Calculated properties

We ran DFT-PBEsol on Ga3Al2BAs6 in P3m1 (remark: doubtful: the smearing may have much effect on the result; without LO-TO splitting) and found that its highest zone-center phonon is 620 cm-1.
When RuO2 in P42/mnm (+5.4% shear strain between [110] and [001]) is calculated with DFT-HSE06, the density of states within about 0.2 eV of the Fermi level is 0.195 states/eV per atom.